[r2SCAN+D3(BJ)] WMoSe2Te2 (space group Cm), sheet, 1 layer: hole conductivity effective mass (directional harmonic mean) = 0.513 m_0
[PBEsol] Cs2AuCuSe2 (space group C2/m) (remark: doubtful): hole conductivity effective mass (directional harmonic mean) = 0.379 m_0